Simulation summary

PBE gives Ge7Si (Pmm2) (under +3% of biaxial strain in the (100) plane ({110} on the underlying cubic axes)) a calculated energy gap between occupied and unoccupied states of 0.000 eV.

PBEsol gives FeNiB₂(010) surface (Pmn2₁, No. 31) (5.1 Å thick film) (remark: doubtful) a γ_surf of 2.78 J m⁻².

In the lab, CuGaSe2 (I-42d) shows an electron affinity of 4 eV. r2SCAN+D3(BJ) gives chalcopyrite CGSe(110) surface (8.0 Å thick film) a CBM depth below vacuum of 4.07 eV.

HSE06 predicts that cadmium metavanadate (C2/m, No. 12) has a calculated E_gap of 4.11 eV.

HSE06 predicts that a (0001) film of Sb (about 15 Å thick, with Sn for the outermost Sb) has a calculated E_gap of 0.00 eV.

PET-OMat-S (machine-learned potential) gives Pt3Ge2 (Cmcm) a formation enthalpy of -0.43 eV atom⁻¹.

PBE predicts that B substituting for C (next to 4 Nb and 2 Ta) in TaNb3C2N2 (Pm) (25% B) has a N(E) within ~0.4 eV of E_F of 0.569 states/eV per atom.

PBE gives Si₃GeSn₂(100) surface (Imm2, No. 44) (H-passivated thin film, t = 8.2 Å) a calculated E_g^dir of 0.908 eV.

r2SCAN gives Mg₂Zn₂Si₄P₃N₅ (P1, No. 1) a directionally averaged hole effective mass (harmonic mean) of 1.789 m_e.

PBE predicts that the (10-10) surface of hcp Ru (P63/mmc) (11.8 Å film) has a γ_surf of 2.96 J m⁻².

PBE+D3(BJ) gives a two-dimensional (2D) nanosheet of WSTe (R3m, No. 160) (3-layer-thick film) (remark: doubtful) an E_vac − E_F of 2.97 eV.

PBEsol predicts that C substituting for N (site 6 of 8) in InGa6AlN8 (Pm) (12.5% C) (remark: doubtful) has a total spin magnetic moment of the cell of 0.188 Bohr magnetons and a maximum site-projected spin moment of 0.085 Bohr magnetons.

Measurements on bulk LiCl (Fm-3m) find a band gap of 9.5 eV (approximate, exciton absorption not clearly separated, optical absorption). HSE06@PBE gives rocksalt lithium chloride(110) surface (19.7 Å thick film) a calculated E_g^dir of 6.398 eV.

PBE predicts that the (110) surface of LiSi2N3 (Cmc21) (4.6 Å film) has a CBM depth below vacuum of 1.99 eV.

PBEsol gives neutral antisite N on the B sublattice (N_B) in BC₂N (Pmm2, No. 25) (32-atom supercell, referenced to the pure elements) a defect formation energy of 5.99 eV.

PBE gives rocksalt hafnium(III) nitride(110) surface (6.4 Å thick film) a γ_surf of 2.71 J m⁻².